At the r2SCAN+rVV10 level, a two-dimensional structure of BiSb3Se4Te2 (biaxial strain ε∥ = +0.8%) shows an ionization potential of 5.87 eV.
At the PBEsol+D3(BJ) level, a two-dimensional structure of SnSSe (uniaxial strain εyy = +0.75%, y in-plane and ⊥ shortest lattice vector) (remark: doubtful) shows an ionization potential of 6.42 eV.
At the PBE level, a two-dimensional structure of PtSe2 (platinum(IV) selenide) (uniaxial strain εyy = +1.2%, y in-plane and ⊥ shortest lattice vector) shows an ionization potential of 5.71 eV.
At the PBEsol level, a two-dimensional structure of ordered MoSe1.75S0.25 (biaxial strain ε∥ = +1%) (remark: doubtful) shows an ionization potential of 5.39 eV.
According to r²SCAN, a two-dimensional structure of ordered Hf0.5Zr0.5SnSe4 has an ionization potential of 6.21 eV.
At the PBE+D3(BJ) level, a sheet of Ge2SiP3 (+1.5% biaxial strain in its plane) shows an ionization potential of 5.68 eV.
According to LDA, a two-dimensional structure of ZrMo2O8 (zirconium(IV) molybdate) (biaxial strain ε∥ = +0.5%) has an ionization potential of 8.91 eV.
At the r²SCAN level, a two-dimensional structure of ZrNCl (zirconium chloronitride) (uniaxially strained in-plane by +1.5%, normal to a shortest lattice vector, remaining dimensions unchanged) shows an ionization potential of 6.99 eV.